{"compound": "β-Si3N4(0001) slab carrying 6.0 OH and 6.0 NH surface groups per nm²", "system": "reaction O-H* + HfCp(NMe2)3 → O-Hf(NMe2)3* + CpH (HfCp(NMe2)3 = (cyclopentadienyl)tris(dimethylamido)hafnium), in-plane cell area 1.50 nm²", "method": "optB88-vdW//r2SCAN+rVV10", "remark": "not checked against measurements; the gaseous product is hardly bound there; the slab has a lower form", "final-state energy with products adsorbed, relative to reactants at infinite separation [eV]": -0.45}
{"compound": "the reaction Co(tmeda)Cl2* → Co(CH3N(CH2)CH2CH2N(CH3)CH3)Cl2* + H* on Si-terminated CoSi2(111)", "system": "tmeda: tetramethylethylenediamine", "method": "r2SCAN+rVV10//rev-vdW-DF2", "remark": "this method puts whole depositions too far uphill", "reaction energy with each species adsorbed separately [eV]": 0.05}
{"compound": "amorphous SiO2 film surface with an areal OH density of 4.1/nm²", "system": "reaction [C2H3O2]* + Ti(NMe2)4 → NMe2* + [C2H3O2]Ti(NMe2)3 (Ti(NMe2)4 = tetrakis(dimethylamido)titanium) at a full inhibitor layer of acetic acid (bound by AcOH + OH* → C2H3O2* + H2O; 3.4 per nm²), in-plane cell area 1.45 nm²", "method": "rev-vdW-DF2//r2SCAN+rVV10", "remark": "not checked against measurements; one patch of a glass that a learned potential made; the slab has a lower form", "final-state energy with products adsorbed, relative to reactants at infinite separation [eV]": -0.01}
{"compound": "bare TiN(100) slab", "system": "reaction [C4H9S]* + HfCl4 → Cl* + [C4H9S]HfCl3 at a full inhibitor layer of butanethiol (bound by BuSH → C4H9S* + ½ H2; 5.6 per nm²), less one molecule per cell,, in-plane cell area 1.78 nm²", "method": "optB88-vdW//r2SCAN+rVV10", "remark": "not checked against measurements; other bonds change too; the reference layer relaxed to a lower form; the separated products may be too high", "E(separated products) − E(separated reactants) [eV]": 1.20}
{"compound": "B/P co-doped amorphous silica (3 B and 2 P per 14 Si, Si28B6P4O75 supercell)", "system": "reaction B-O + H2 → B-H + H-O of one molecule with one B-O bond, one site chosen for a low-lying TS, bond length 1.35 Å, attacked B neighbors: 3 O, leaving O neighbors: 1 B + 1 Si, B–O–Si angle: 134°", "method": "r2SCAN on r2SCAN+rVV10 geometries", "remark": "the same calculation in r2SCAN+rVV10 missed its lab check on reaction energies; the glass is a bond-switching model; the attacked bond doesn't fully break", "E(product) − E(empty glass) − E(free molecule) [eV]": 0.68}
{"compound": "H-capped silicon (100)-(2×1) surface, one H on each atom of the dimers", "system": "reaction hexyne → C6H10* (in which the surface's Si-Si bond parts; hexyne = 3-hexyne), in-plane cell area 1.18 nm²", "method": "optB88-vdW//r2SCAN+rVV10", "remark": "not checked against measurements", "final-state energy with products adsorbed, relative to reactants at infinite separation [eV]": -1.97}
{"compound": "step from cyclo[C(CCH)CHCHCHCHCH]* and O* (initial state) to cyclo[C(CCH)CCHCHCHCH]* and OH* (final state) on the Mo(110) facet", "method": "RPBE//rev-vdW-DF2", "remark": "not checked against measurements", "reaction energy with each species adsorbed separately [eV]": 1.31}
{"compound": "decomposition of surface-bound cyclo[C(C(CH)(CH2))CH(O)CHC(C)CHCH] to adsorbed cyclo[C(C(C)(CH2))CH(O)CHC(C)CHCH] and adsorbed H over Ru(0001)", "method": "rev-vdW-DF2", "remark": "not checked against measurements", "reaction energy with each species adsorbed separately [eV]": -0.26}
{"compound": "4H-polytype SiC, (0001) surface with bilayer steps, remaining dangling bonds terminated by H", "system": "reaction SiH3* → SiH2* + H* (decomposition of an adsorbed fragment; the group's H moves to a surface C atom that is two bonds from its site) at two neighbouring atoms of a step's edge (C-SiH3 and bare C), in-plane supercell area 2.62 nm²", "method": "HSE06-D3(BJ)//r2SCAN+rVV10", "remark": "not checked against measurements", "energy of the products relative to the reactants [eV]": -0.81}
{"compound": "AlH3Br* → AlH2Br* + H* step on the Al-terminated γ-TiAl(110) slab", "method": "RPBE//rev-vdW-DF2", "remark": "this method puts whole depositions too far uphill; a bond is so stretched that an adsorbate may be little more than its pieces", "reaction energy with each species adsorbed separately [eV]": -0.22}
{"compound": "amorphous HfO2 with 6.7 OH per nm²", "system": "etch step *Hf + *OH + HF(g) → *Hf-F + H2O(g) (HF turning OH into H2O), 1.19 nm² cell", "method": "HSE06-D3(BJ)//r2SCAN+rVV10", "remark": "not checked against measurements; one patch of a glass that a learned potential made; other bonds change too", "energy of reaction between the separated reactants and the separated products [eV]": -0.55, "reaction energy with products still adsorbed, relative to the separated reactants [eV]": -1.40}
{"compound": "amorphous TiO2 with 4.1 OH per nm²", "system": "reaction O-H* + Ru(EtCp)2 → O-Ru(EtCp)* + EtCpH (Ru(EtCp)2 = bis(ethylcyclopentadienyl)ruthenium) at a full inhibitor layer of ethanol (bound by EtOH + OH* → C2H5O* + H2O; 4.1 per nm²), less one molecule per cell,, 1.46 nm² cell", "method": "r2SCAN+rVV10", "remark": "not checked against measurements; one patch of a glass that a learned potential made", "final-state energy with products adsorbed, relative to reactants at infinite separation [eV]": 0.59}